SiO2(101) (α-cristobalite, 4.9 single silanols/nm²), reaction Al-O-H* + LaCp3 → Al-O-La(C5H5)2* + CpH (next cycle's ligand exchange; following O-H* + AlMe3 → O-AlMe2* + CH4 and then O-AlMe2* + H2O → O-AlMe(OH)* + CH4 and then O-AlMe(OH)* + H2O → O-Al(OH)2* + CH4; the grafted Al is bonded to one O and one OH of the surface), lateral cell size 1.63 nm²
functional: HSE06-D3(BJ)//r²SCAN+rVV10
remark: the reference surface relaxed to a lower form; the starting fragment isn't quite the equation's
E_LUMO of the reacted slab vs. vacuum (any gas-phase product removed): -1.67 eV